[r2SCAN+rVV10] Ti6C5F (C2/m), neutral C vacancy (V_{C}) (site 3 of 3), 36-atom supercell, referenced to the pure elements: formation energy = 2.1 eV
[hybrid DFT (HSE06)] Yb3Ag2HgGe3 (Amm2): heat of formation = -0.4 eV/atom
[r2SCAN+D3(BJ)-ATM] Na2LiRhH6 (P-3m1), neutral interstitial Li (Li_{i}), 60-atom supercell: computed largest Eg near the Fermi energy = 3.142 eV, computed HOMO-LUMO gap = 0.000 eV
[SevenNet-0 (machine-learned potential)] Y2SiS (001) (I41/amd), slab thickness = 11.3 Å: surface formation energy = 0.7 J/m²
[HSE12] Ta12Cr (R-3m): computed band gap = 0.0 eV
[DFT (r2SCAN)] HgZn2S2Te (Imm2): heat of formation = -0.6 eV/atom
[DFT (LDA)] YSeF (P4/nmm), neutral Y vacancy (V_{Y}), 24-atom supercell: computed HOMO-LUMO gap = 0.000 eV
[revTPSS] BSe (Fmm2), 2D slab, 3 layers thick (remark: doubtful): electron band mass = 0.30 mₑ
[hybrid DFT (HSE06)] PdAu8 (I4/mmm), (110) surface, 12.2 Å film: work function Φ = 5.1 eV
[HISS] GaAl2As3 (100) (Pmn21), slab thickness = 8.0 Å (remark: doubtful: it includes the strain energy of another functional's geometry): surface formation energy = 0.8 J/m²
[BEEF-vdW] Ru4NiAl5 (101) (P4/mmm), slab thickness = 11.7 Å: electronic DOS in a window of about ±0.2 eV centered on the Fermi energy = 0.714 states/eV per atom
[DFT-PBEsol] La4InCl5 (P-1), neutral interstitial Cl (Cl_{i}), 30-atom supercell, referenced to the pure elements: formation energy = -3.0 eV
[CHGNet 0.3.0 (machine-learned potential)] VTlF2 (11-20) (R-3m), slab thickness = 8.2 Å: surface formation energy = 0.5 J/m²
[optB86b-vdW] ordered InAs0.875Sb0.125 (I-42m): computed HOMO-LUMO gap = 0.000 eV
[OFR2] Mg6ZnIn2 (P-62m), Cd substitutional on Mg (Cd_{Mg}) (12-fold site), 1/18 substitution (remark: doubtful: it includes the strain energy of another functional's geometry): energy of substitution = 0.1 eV
[hybrid DFT (HSE06)] Ru2CuAl3 (101) (P4/mmm), slab thickness = 11.4 Å (remark: doubtful: it includes the strain energy of another functional's geometry): surface formation energy = 2.7 J/m²